Simulation summary

Compound  Space group  System  Functional  Remark  Result
SiH3(NiPr2)/hydroxylated m-ZrO2(-111), bridging OH density 4.5 nm⁻²  -  coverage 0.75 per nm², intact  RPBE-D3//r²SCAN+rVV10  not checked against measurements; a bond of the surface opens  adsorption energy, negative when adsorption is favourable -0.94 eV
perovskite SrTiO3 with 1 La for Sr and 1 Al for Ti in 4 formula units  -  lowest arrangement found, (111) film clamped to the lattice of SrRuO3, space group P1, pseudocubic axes a ≤ b ≤ c  DFT (LDA)  the same calculation in PBEsol on the r2SCAN+rVV10 structure missed its lab check; for one orientation of the dopants  electronic dielectric constant along a 5.65; ε_∞ along b 5.78; high-frequency dielectric constant along c 5.74
splitting of chemisorbed SiF2N(CH3)2 into adsorbed SiFN(CH3)2 and a fluorine adatom on Si-terminated Mo3Si(110)  -  -  rev-vdW-DF2  this method missed its lab check  transition-state energy relative to the adsorbed reactant 0.74 eV
alpha-quartz SiO2  No. 154  Cu interstitial defect, net spin 1 μB at charge 0 and 0 μB at charge -1, in a metastable form at charge 0  hybrid DFT (HSE06)  one charge is never the lowest (negative U); such barriers missed their lab check, and real ones can be far lower  classical electron-capture energy barrier from the crossing of the configuration-coordinate curves, initial charge 0 2.32 eV; Marcus-theory energy barrier to electron capture, initial charge 0 1.73 eV; hole capture barrier from Marcus theory (initial charge state -1) 1.53 eV
amorphous HfO2 surface bearing 6.7 OH groups per nm²  -  reaction [C2H3O2]* + Hf(MeCp)2Me2 → Me* + [C2H3O2]Hf(MeCp)2Me* (Hf(MeCp)2Me2 = dimethylbis(methylcyclopentadienyl)hafnium) at a full inhibitor layer of acetic acid (bound by AcOH + OH* → C2H3O2* + H2O; 6.7 per nm²), 1.19 nm² cell  HSE06-D3(BJ)//r²SCAN+rVV10  not checked against measurements; from a constrained structure, not a true saddle; one patch of a glass that a learned potential made  transition-state level, with the zero of energy at the separated reactants 1.26 eV; activation barrier from the adsorbed state 2.13 eV
few-layer WS2 (4 layers, stacking order AbA CaC AcA CbC)  -  sites lettered from the bottom, anions in capitals  HSE06 on r²SCAN+rVV10 geometries  not checked against measurements  calculated bandgap energy 1.74 eV
CH3NC(CH3)NCH* ⟶ CH3NC(CH3)N* + CH* dissociation on the mixed Ru/Si-terminated (110) facet of RuSi (CsCl type)  -  -  RPBE//rev-vdW-DF2  not checked against measurements  ΔE of reaction with adsorbates at infinite separation 0.30 eV
the reaction Al(CH3CH(CH2)CH3)(CH3CH(CH3)O)* → Al(CH3CH(CH2)CH3)* + CH3CH(CH3)O* on Al-terminated γ-TiAl(110)  -  -  harmonic transition-state theory on RPBE//rev-vdW-DF2  -  decadic logarithm of the forward rate coefficient in s⁻¹ at 200 °C 5.7; decadic logarithm of the forward rate coefficient in s⁻¹ at 300 °C 6.8; decadic logarithm of the forward rate coefficient in s⁻¹ at 400 °C 7.6; log10(k_rev/s⁻¹) at 300 °C, per site at unit coverages 7.6
cubic In2O3  -  Zn interstitial defect, charge +2  hybrid DFT (HSE06)  -  Zn–O distance to the 3 nearest O neighbors 2.09 Å; spring constant along the Zn–O axis for each of the 3 nearest O atoms 2.4 eV/Å²; interatomic distance r between Zn and its 4th–6th closest O atoms 2.31 Å; bond-stretching force constant k between Zn and its 4th through 6th closest O atoms -0.9 eV/Å²; distance between Zn and its nearest In neighbour 2.59 Å; bond-stretching force constant k between Zn and its nearest In neighbor 6.3 eV/Å²
Si  No. 227  ordered alloy with Sn substituting for 1 of 16 Si atoms, neutral Si15Sn cell of symmetry F-43m, in shear on (111) along [11-2], other stresses relaxed  DFT (r2SCAN)  -  strain normal to the shear plane at 1.4% shear strain 0.0 %; strain normal to the shear plane at 3.5% shear strain 0.0 %; strain normal to the shear plane at 7% shear strain 0.1 %; strain normal to the shear plane at 10.5% shear strain 0.1 %; strain normal to the shear plane at 14% shear strain 0.2 %; strain normal to the shear plane at 17.5% shear strain 0.1 %
MoO2I2 + SiCl3 → MoO2I + SiCl3I (abstraction, gas phase)  -  -  ωB97M-V//ωB97X-D3(BJ)  this method missed its lab check on activation energies; part of the path wasn't followed, so the barrier may be higher  transition-state enthalpy at 298 K (relative to the separated reactants, doublet path) -0.6 kJ/mol
tetragonal LaCuSb2  No. 129  r2SCAN structure  hybrid DFT (HSE06)  without dispersion, so weakly bound layers or chains may lie too far apart  v_F (Fermi-surface average) 11.2 ×10⁵ m/s